Computed values

formula, case, theory, remark, result
uncovered (110) surface of SnO2 with the rutile structure, "ordered monolayer of the carboxylic acid C13H26O2 (R-COOH → RCOO* + H*, R = dodecyl, H* on a surface anion), 3.11 molecules per nm², 2 per cell", optB88-vdW on rev-vdW-DF2 geometries, not checked against measurements; sensitive to the slab's thickness, grafting energy per molecule from the vapour onto the ungrafted surface (favourable when negative) -3.74 eV
bare (0001)-oriented cobalt surface, "ordered monolayer of the thiol C11H22S (R-SH → RS* + ½ H2, R = undec-10-enyl), 3.81 molecules per nm², 1 per cell", BEEF-vdW on rev-vdW-DF2 geometries, not checked against measurements, grafting energy per molecule from the vapour onto the ungrafted surface (favourable when negative) -1.93 eV; substrate work function before coating 5.14 eV